compound  space group  functional  remark  result
monoclinic Sr2CaIrO6  P21/c, monoclinic  r²SCAN  -  computed min. direct gap 0.78 eV
hexagonal BaPt5  P6/mmm, hexagonal  r²SCAN  -  computed energy gap 0.00 eV
cubic Rb2Ge2O3  I213, cubic  an optimally tuned hybrid (PBE-based, with a spin-orbit correction)  -  computed energy difference ΔEg between the smallest direct and fundamental band gaps using the optimally tuned (OT) hybrid 0.01 eV
triclinic CuRuF8  P-1, triclinic  r²SCAN  -  enthalpy of formation -1.71 eV per atom
Sc3Te  Pm-3n  GGA-PBE  -  cell volume per atom 23.2 A^3/atom
monoclinic WRh6Pt2Zn  C2/m, monoclinic  r²SCAN  -  magnetic moment 0.00 μB per atom
tetragonal CsHfO2F  P4/mmm, tetragonal  r²SCAN+rVV10  -  density 7.89 g/cm³; formation energy ΔEcp relative to the most competing phases 236 meV per atom; crystal binding energy relative to isolated atoms 6.07 eV per atom
hexagonal SnNb3S6  P-6m2, hexagonal  r²SCAN  the magnetic order is undecided  magnetic moment 0.11 μB per atom